Calculated properties

Calculations on a C substitutional on Hf (C_Hf) in m-hafnia (neutral charge state, relaxed off-site C, interstitial-vacancy-like configuration) with r²SCAN yield an interatomic distance from C to each of its 2 nearest O among the neighbours of C and of its original site of 1.28 angstrom, a k_stretch(C–O) for the 2 nearest O neighbouring C or its starting site of 37.1 eV/Å², a 3rd shortest C–O distance, counting neighbors of C and of its unrelaxed position of 1.31 angstrom, a C–O stretching force constant for the 3rd nearest O among the neighbors of C and of its initial site of 29.1 eV/Å², an interatomic distance between C and the 4th nearest of the oxygen atoms neighboring it or its starting position of 2.55 angstrom and a k_stretch(C–O) for the 4th closest O to C among those adjacent to it or to its initial site of -0.1 eV/Å².